DFT results

r2SCAN predicts that an ordered alloy with Ag on 1 of 16 Cu sites in copper in Fm-3m (neutral Cu15Ag cell of symmetry Im-3m) (remark: good to about 1 Å³) has a ΔV per Ag atom vs. the undoped host of 6.3 Å³.